DFT results

An O atom (bonded to 1 In, 1 Ga and 2 Zn; 2.70 Å from the defect) at an O vacancy holding one H (charge -1; as H on metal; the missing O was bonded to 3 In and 1 Zn; nearest metals Zn at 2.1 Å, In at 2.3 Å, In at 2.5 Å, In at 2.5 Å and In at 2.8 Å) in low-density a-InGaZnO$_4$ (ρ = 5.53 g/cm³) was studied in LAK on r2SCAN geometries (remark: such values missed their lab check; a learned potential made the glass; it may ionize in a larger cell; metals trap two of the electrons, and in HSE06 such forms are almost never as stable as charge +1), where its C_Q(¹⁷O) equals 2.09 MHz.
an added Ta atom in a-W$_{50}$Si$_{20}$N$_{30}$ (relaxed from the largest voids, site-averaged) was studied in PBEsol on r2SCAN geometries (remark: not checked against measurements; a learned potential made the glass; an estimate, as the glass settled further at some sites), where its E$_{sol}$ (ref. bulk Ta) equals -1.12 eV.
Within ωB97X-D3(BJ), gas-phase silyl group transfer between Ti(CH$_3$)Cl$_3$ and SiH$_2$Cl$_2$ producing Ti(SiHCl$_2$)(CH$_3$)Cl$_2$ and HCl is found to have an entropy of reaction at 298 K and 1 bar of -0.3 J/(mol K) and a reaction zero-point energy change ΔE$_{ZPE}$ of -9.2 kJ/mol.
the reaction SiH3N(CH3)2* → N(CH3)2* + SiH3* on Co/Si-terminated CoSi(100) precovered with 3.2 Me-amd per nm² (1.56 nm² cell, Me-amd: N,N'-dimethylacetamidinate) was studied in r2SCAN+rVV10//rev-vdW-DF2 (remark: the same calculation in rev-vdW-DF2 missed its lab check on clean surfaces' barriers; it may split as it lands; the layer has a lower arrangement that the search missed; the energy of spin polarization is rev-vdW-DF2's; only an estimate, as no saddle converged; the slab's lower magnetic state isn't used), where its E$_{TS}$ − E$_{IS}$, with the adsorbed reactant as initial state equals 2.04 eV.